Computed values

MoW$_{2}$TaAs$_{6}$ (No. 8), point defect W$_{As}$[0] (next to 1 Mo and 3 W), 30-site supercell, all Δμ = 0 relative to the elemental phases; MS-B86bl (remark: doubtful: it includes the strain energy of another functional's geometry); formation enthalpy 3.2 eV
Zn$_{2}$SrBa (No. 123), point defect Ba$_{i}$[0], 32-site supercell, all Δμ = 0 relative to the elemental phases; MACE-MPA-0 (machine-learned potential); formation enthalpy 1.7 eV
BaCuCrTe3 (P21/m), neutral Te interstitial, 24-atom cell, from the pure elements; r2SCAN+rVV10 (remark: doubtful: it includes the strain energy of another functional's geometry); formation enthalpy 0.6 eV
Ga$_{4}$In$_{4}$Se$_{7}$Te (No. 6), point defect V$_{In}$[0] (site 3 of 4), 32-site supercell, all Δμ = 0 relative to the elemental phases; r2SCAN+D3(BJ); formation enthalpy 2.7 eV
Ge$_{3}$Si$_{2}$C (No. 156), point defect Ge$_{C}$[0], 54-site supercell, all Δμ = 0 relative to the elemental phases; r²SCAN; formation enthalpy -2.2 eV
LiLuPdGe (F-43m), neutral Li-on-Ge antisite, 32-atom cell, from the pure elements; PBEsol; formation enthalpy 2.3 eV
HfBaAs$_{2}$ (No. 194), point defect Hf$_{i}$[0], 32-site supercell, all Δμ = 0 relative to the elemental phases; r2SCAN+D3(BJ)+SOC (remark: doubtful: it includes the strain energy of another functional's geometry); formation enthalpy 1.9 eV
Ca2Au3Zn6 (P31m), neutral Au interstitial, 33-atom cell, from the pure elements; HSE06 (remark: doubtful: it includes the strain energy of another functional's geometry); formation enthalpy 0.2 eV
NiTiGe (No. 129), point defect Ti$_{Ni}$[0], 24-site supercell, all Δμ = 0 relative to the elemental phases; r²SCAN; formation enthalpy 0.8 eV
Al$_{3}$RuTa$_{2}$ (No. 194), point defect V$_{Ru}$[0], 36-site supercell, all Δμ = 0 relative to the elemental phases; MS1 (remark: doubtful: it includes the strain energy of another functional's geometry); formation enthalpy 2.7 eV
Zn$_{3}$ScMg (No. 11), point defect V$_{Zn}$[0] (3-fold site), 40-site supercell, all Δμ = 0 relative to the elemental phases; LDA (remark: doubtful: it includes the strain energy of another functional's geometry); formation enthalpy 1.8 eV
NiRhLa$_{2}$B$_{2}$N$_{2}$ (No. 115), point defect V$_{N}$[0], 32-site supercell, all Δμ = 0 relative to the elemental phases; r2SCAN+rVV10; formation enthalpy 3.5 eV